Computed values

formula  space group  functional  largest paramagnetic-state d-shell local moment at long times [μB]  largest instantaneous d-shell magnetic moment [μB]  effective mass enhancement
TiAu4Zn3  P4/mmm, tetragonal  PBEsol+DMFT  0.344  1.710  1.194